Simulation summary

We ran r2SCAN meta-GGA on an unsupported 1.18-nm-thick nanosheet with (111) faces, made of scandium trialuminide (Al3Sc) [Pm-3m, cubic] (slab of 5 atomic layers, ordered O adlayer (3.5 atoms/nm²) on the top surface) and found that its vertical distance of oxygen above the slab's uppermost atom is 0.78 Å, its smallest O adatom–Al nearest-neighbour separation is 1.82 Å and its smallest O adatom–Sc nearest-neighbour separation is 2.04 Å.